{"compound": "strained W–4Os (glide component −1%, normal component +1%)", "method": "PBE in a virtual crystal", "remark": "counted from the easy core", "energy of the hard core [meV per b]": 128}